Computed values

## GaN with SiO₂ films on its polar faces, N dangling bond (backed by three Ga) (charge -1; 1.0 Å into the GaN from the interface at the N face (000-1) of GaN; nearest its centre are N at 0.0 Å, Ga at 1.8 Å and Ga at 1.8 Å) in a stack
PBEsol on HSE06 geometries results
remark: atoms' shifts narrowly missed their lab check; one small model of the interface
initial-state O 1s binding-energy shift caused by the defect (one atom 3.1 Å from the defect's centre): -0.78 eV
initial-state N 1s binding-energy shift caused by the defect (mean over 4 atoms 3.2 Å from the defect's centre): -0.48 eV
initial-state O 1s binding-energy shift caused by the defect (one atom 3.2 Å from the defect's centre): -0.59 eV
initial-state N 1s binding-energy shift caused by the defect (one atom 3.3 Å from the defect's centre): -0.50 eV
initial-state O 1s binding-energy shift caused by the defect (one atom 3.4 Å from the defect's centre): -0.58 eV

## SiO2 on Si(110), interstitial H (charge +1; 1.3 Å into the amorphous SiO2 from the interface; nearest its centre are H at 0.0 Å, O at 1.0 Å and O at 1.9 Å) in a stack
PBEsol on HSE06 geometries results
remark: atoms' shifts narrowly missed their lab check; one small model of the interface
initial-state O 1s binding-energy shift caused by the defect (one atom 3.5 Å from the defect's centre): 0.44 eV
initial-state O 1s binding-energy shift caused by the defect (one atom 3.6 Å from the defect's centre, the lower in value of 2 sorts there): 0.40 eV
initial-state O 1s binding-energy shift caused by the defect (one atom 3.6 Å from the defect's centre, the higher in value of 2 sorts there): 0.48 eV
initial-state Si 2p binding-energy shift caused by the defect (one atom 3.8 Å from the defect's centre): 0.36 eV

## HfO₂-on-SiO₂ dielectric stack on the (001) surface of silicon, Si dangling bond (backed by two Si and one O) with As in place of the Si (charge 0; 0.5 Å into the Si from the Si/SiO2 interface at the channel's upper face; nearest its centre are As at 0.0 Å, O at 1.8 Å and Si at 2.4 Å) in a stack
PBEsol on HSE06 geometries results
remark: atoms' shifts narrowly missed their lab check; one small model of the interface
initial-state O 1s binding-energy shift caused by the defect (one atom 1.8 Å from the defect's centre): -0.09 eV
initial-state Si 2p binding-energy shift caused by the defect (mean over 2 atoms 2.4 Å from the defect's centre): 0.30 eV
initial-state O 1s binding-energy shift caused by the defect (one atom 3.0 Å from the defect's centre): -0.01 eV
initial-state O 1s binding-energy shift caused by the defect (one atom 3.2 Å from the defect's centre): -0.02 eV
initial-state Si 2p binding-energy shift caused by the defect (one atom 3.3 Å from the defect's centre): -0.11 eV
initial-state Si 2p binding-energy shift caused by the defect (one atom 3.6 Å from the defect's centre): -0.02 eV

## orthorhombic-phase (100) Hf₀.₅Zr₀.₅O₂ on top of a-SiO₂, O vacancy (charge 0; 2.1 Å into the amorphous SiO2 from the interface; nearest its centre are Si at 1.3 Å, Si at 1.4 Å and O at 2.1 Å) in a stack
PBEsol on HSE06 geometries results
remark: atoms' shifts narrowly missed their lab check; one small model of the interface; the alloy is an ordered stand-in
initial-state O 1s binding-energy shift caused by the defect (one atom 2.8 Å from the defect's centre): -0.01 eV
initial-state Si 2p binding-energy shift caused by the defect (one atom 3.8 Å from the defect's centre): 0.24 eV
initial-state Si 2p binding-energy shift caused by the defect (one atom 4.0 Å from the defect's centre, the lower in value of 2 sorts there): 0.05 eV
initial-state Si 2p binding-energy shift caused by the defect (one atom 4.0 Å from the defect's centre, the higher in value of 2 sorts there): 0.11 eV
initial-state Zr 3d binding-energy shift caused by the defect (one atom 4.1 Å from the defect's centre, the lower in value of 2 sorts there): -0.03 eV
initial-state Zr 3d binding-energy shift caused by the defect (one atom 4.1 Å from the defect's centre, the higher in value of 2 sorts there): 0.07 eV

## all-amorphous Al₂O₃-on-InGaZnO₄ stack, O vacancy with added N (charge +3; spin moment 2 μB; 2.2 Å into the amorphous Al2O3 from the interface; nearest its centre are N at 0.0 Å, O at 1.2 Å and Al at 2.0 Å) in a stack
PBEsol on HSE06 geometries results
remark: atoms' shifts narrowly missed their lab check; one small model of the interface; includes a wider rearrangement of the stack; atoms move off their sites
initial-state O 1s binding-energy shift caused by the defect (one atom 3.4 Å from the defect's centre, the 4th highest in value of 4 sorts there): 0.42 eV
initial-state O 1s binding-energy shift caused by the defect (one atom 3.4 Å from the defect's centre, the 3rd highest in value of 4 sorts there): 0.60 eV
initial-state O 1s binding-energy shift caused by the defect (one atom 3.4 Å from the defect's centre, the 2nd highest in value of 4 sorts there): 0.91 eV
initial-state O 1s binding-energy shift caused by the defect (one atom 3.4 Å from the defect's centre, the highest in value of 4 sorts there): 1.57 eV

## monoclinic HfO2(010) between W(110) electrodes with 5.6 more O per nm², Cl on O's site (2.1 Å into the monoclinic HfO2(010) from the electrode's outer plane; nearest its centre are Cl at 0.0 Å, W at 2.6 Å and W at 2.6 Å) in a stack
PBEsol on r2SCAN geometries results
remark: atoms' shifts narrowly missed their lab check; one small model of the interface; includes a wider rearrangement of the stack; atoms move off their sites
initial-state O 1s binding-energy shift caused by the defect (one atom 3.2 Å from the defect's centre, the higher in value of 2 sorts there): 0.25 eV
initial-state Hf 4f binding-energy shift caused by the defect (one atom 3.5 Å from the defect's centre, the lower in value of 2 sorts there): -0.22 eV
initial-state Hf 4f binding-energy shift caused by the defect (one atom 3.5 Å from the defect's centre, the higher in value of 2 sorts there): 0.20 eV
initial-state W 4f binding-energy shift caused by the defect (one atom 3.6 Å from the defect's centre): -0.21 eV

## TiN(111)/orthorhombic Hf₀.₅Zr₀.₅O₂/TiN(111) stack with 5.6 additional O atoms per nm², La on Hf's site (2.8 Å into the orthorhombic Hf0.5Zr0.5O2 from the electrode's outer plane that the polarization points towards; nearest its centre are La at 0.0 Å, O at 2.2 Å and O at 2.3 Å) in a stack
PBEsol on r2SCAN geometries results
remark: atoms' shifts narrowly missed their lab check; one small model of the interface; the oxide has a head-to-head domain wall
initial-state O 1s binding-energy shift caused by the defect (one atom 2.2 Å from the defect's centre): -0.32 eV
initial-state O 1s binding-energy shift caused by the defect (one atom 2.3 Å from the defect's centre): -0.25 eV
initial-state O 1s binding-energy shift caused by the defect (one atom 2.4 Å from the defect's centre, the lower in value of 2 sorts there): -0.39 eV
initial-state O 1s binding-energy shift caused by the defect (one atom 2.4 Å from the defect's centre, the higher in value of 2 sorts there): -0.33 eV
initial-state O 1s binding-energy shift caused by the defect (one atom 2.5 Å from the defect's centre, the lower in value of 2 sorts there): -0.28 eV
initial-state O 1s binding-energy shift caused by the defect (one atom 2.5 Å from the defect's centre, the higher in value of 2 sorts there): -0.16 eV

## Si4O5N2 on Si(001), interstitial H (charge +1; 1.0 Å into the Si from the interface; nearest its centre are H at 0.0 Å, Si at 1.6 Å and Si at 1.7 Å) in a stack
PBEsol on HSE06 geometries results
remark: atoms' shifts narrowly missed their lab check; one small model of the interface
initial-state O 1s binding-energy shift caused by the defect (one atom 3.9 Å from the defect's centre): 0.38 eV
initial-state Si 2p binding-energy shift caused by the defect (one atom 4.2 Å from the defect's centre, the lower in value of 2 sorts there): 0.31 eV
initial-state Si 2p binding-energy shift caused by the defect (one atom 4.2 Å from the defect's centre, the higher in value of 2 sorts there): 0.40 eV

## all-amorphous Al₂O₃-on-In₃GaZn₂O₈ stack, O vacancy with added 2 H (charge +2; 6.0 Å into the amorphous In3GaZn2O8 from the interface; nearest its centre are In at 1.7 Å, O at 1.7 Å and In at 1.9 Å) in a stack
PBEsol on HSE06 geometries results
remark: atoms' shifts narrowly missed their lab check; one small model of the interface; includes a wider rearrangement of the stack; the passivant doesn't stay bonded at the defect
initial-state O 1s binding-energy shift caused by the defect (one atom 3.1 Å from the defect's centre, the lower in value of 2 sorts there): 0.61 eV
initial-state O 1s binding-energy shift caused by the defect (one atom 3.1 Å from the defect's centre, the higher in value of 2 sorts there): 0.73 eV
initial-state In 3d binding-energy shift caused by the defect (one atom 3.3 Å from the defect's centre): 1.20 eV
initial-state O 1s binding-energy shift caused by the defect (one atom 3.7 Å from the defect's centre): 0.38 eV
initial-state O 1s binding-energy shift caused by the defect (one atom 3.8 Å from the defect's centre): 1.40 eV
initial-state O 1s binding-energy shift caused by the defect (one atom 4.2 Å from the defect's centre): 0.42 eV

## HfO₂/Si(001) interface, O vacancy (charge 0; 4.2 Å into the amorphous HfO2 from the interface; nearest its centre are Hf at 2.0 Å, Hf at 2.1 Å and Hf at 2.3 Å) in a stack
PBEsol on HSE06 geometries results
remark: atoms' shifts narrowly missed their lab check; one small model of the interface
initial-state O 1s binding-energy shift caused by the defect (one atom 3.5 Å from the defect's centre): -0.05 eV
initial-state O 1s binding-energy shift caused by the defect (one atom 3.7 Å from the defect's centre): 0.01 eV
initial-state O 1s binding-energy shift caused by the defect (one atom 3.9 Å from the defect's centre): 0.07 eV

## amorphous Al2O3 on amorphous InGa3Zn2O8, O vacancy with added 2 H (charge +4; 0.7 Å into the amorphous InGa3Zn2O8 from the interface; nearest its centre are O at 1.4 Å, Ga at 1.8 Å and O at 1.9 Å) in a stack
PBEsol on HSE06 geometries results
remark: atoms' shifts narrowly missed their lab check; one small model of the interface; includes a wider rearrangement of the stack; the passivant doesn't stay bonded at the defect
initial-state O 1s binding-energy shift caused by the defect (one atom 3.1 Å from the defect's centre): 2.40 eV
initial-state In 3d binding-energy shift caused by the defect (one atom 3.1 Å from the defect's centre): 0.92 eV
initial-state Al 2p binding-energy shift caused by the defect (one atom 3.3 Å from the defect's centre): 0.93 eV
initial-state Ga 2p binding-energy shift caused by the defect (one atom 3.4 Å from the defect's centre): 0.91 eV
initial-state Ga 2p binding-energy shift caused by the defect (one atom 3.5 Å from the defect's centre): 1.13 eV
initial-state Al 2p binding-energy shift caused by the defect (one atom 3.6 Å from the defect's centre): 1.47 eV

## Al₂O₃-on-SiO₂ dielectric stack on the (001) surface of silicon, Si dangling bond (backed by two Si and one O) (charge 0; spin moment 1 μB; 0.5 Å into the Si from the Si/SiO2 interface at the channel's lower face; nearest its centre are Si at 0.0 Å, O at 1.7 Å and Si at 2.3 Å) in a stack
PBEsol on HSE06 geometries results
remark: atoms' shifts narrowly missed their lab check; one small model of the interface
initial-state O 1s binding-energy shift caused by the defect (mean over 2 atoms 4.0 Å from the defect's centre): -0.01 eV
initial-state Si 2p binding-energy shift caused by the defect (one atom 4.1 Å from the defect's centre): 0.02 eV